DFT-r2SCAN run on CaCu₆O₈ (space group Fm3̄m) finished: ΔEf = -1.03 eV per atom
DFT-r2SCAN run on YbVO₄ (space group I4₁/amd) finished: ΔEf = -3.08 eV per atom
DFT-r2SCAN run on Y₆SeO₁₂ (space group R3̄) finished: ΔEf = -3.24 eV per atom
DFT-r2SCAN run on CaBe2Ge2-type SrPt₂As₂ finished: ΔEf = -0.84 eV per atom
DFT-r2SCAN run on Ba₆Os₂ON₆ (space group R3̄) finished: ΔEf = -0.99 eV per atom
r2SCAN+rVV10 run on Cs₂AgCl₃ (space group Pnma) finished: ΔEf = -1.79 eV per atom
DFT-r2SCAN run on Sr₃Ta₆Si₄O₂₆ (space group P6̄2m) finished: ΔEf = -3.21 eV per atom
r2SCAN+U run on MnHfF₆ (space group R3̄) finished: ΔEf = -3.67 eV per atom
DFT-r2SCAN run on CdSiAsP (space group Cc) finished: ΔEf = -0.24 eV per atom
DFT-r2SCAN run on Sr₄Ru₂O₉ (space group P321) finished: ΔEf = -2.32 eV per atom
DFT-r2SCAN run on Al₂Si₂O₇ (space group C2/c) finished: ΔEf = -3.15 eV per atom [measured: Al2Si2O7 (phase not stated): formation enthalpy = -3.026 eV/atom (298 K)]
DFT-r2SCAN run on delafossite YbAgO₂ finished: ΔEf = -2.24 eV per atom
DFT-r2SCAN run on CaZnOS (space group P6₃mc) finished: ΔEf = -2.10 eV per atom
DFT-r2SCAN run on Sr₅Nb₄O₁₅ (space group P3̄m1) finished: ΔEf = -3.20 eV per atom
DFT-r2SCAN run on Zn₄In₂O₇ (space group P6₃/mmc) finished: ΔEf = -1.64 eV per atom
DFT-r2SCAN run on Sr₂Hf₇O₁₆ (space group R3̄) finished: ΔEf = -3.74 eV per atom
DFT-r2SCAN run on Mg₂Te₂O₇ (space group Cm) finished: ΔEf = -1.79 eV per atom
DFT-r2SCAN run on Ga₄SnO₇ (space group Pmn2₁) finished: ΔEf = -1.88 eV per atom
r2SCAN+U run on MgMn(CO₃)₂ (space group R3̄) finished: ΔEf = -2.08 eV per atom
DFT-r2SCAN run on Ba₃Ge₆O₁₂N₂ (space group P3̄) finished: ΔEf = -2.02 eV per atom
r2SCAN+U run on Sr₃NiIrO₆ (space group R3̄c) finished: ΔEf = -2.23 eV per atom
DFT-r2SCAN run on InTaS₂ (space group P6̄m2) finished: ΔEf = -1.01 eV per atom
DFT-r2SCAN run on Cs3PtH5 (space group P4/mbm) finished: ΔEf = -0.43 eV per atom
DFT-r2SCAN run on NaInSi2O6 (space group C2/c) finished: ΔEf = -2.64 eV per atom
r2SCAN+rVV10 run on MgHg₂Se₂S (space group Cmc2₁) finished: ΔEf = -0.65 eV per atom
DFT-r2SCAN run on Ba₃GeO₅ (space group P4̄3m) finished: ΔEf = -2.67 eV per atom
r2SCAN+rVV10 run on Cs₃Tb₂Br₉ (space group R3̄c) finished: ΔEf = -2.17 eV per atom
DFT-r2SCAN run on CdPd₃O₄ (space group Pm3̄n) finished: ΔEf = -0.76 eV per atom
DFT-r2SCAN run on MgAl2SiN4 (space group I-42m) finished: ΔEf = -1.46 eV per atom
DFT-r2SCAN run on Ba6SrZr(BO3)6 (space group R-3) finished: ΔEf = -3.10 eV per atom
r2SCAN+rVV10 run on Ba2S3 (space group I41md) finished: ΔEf = -1.96 eV per atom
DFT-r2SCAN run on Pr₄O₄(PO₄)Cl (space group Pmn2₁) finished: ΔEf = -3.38 eV per atom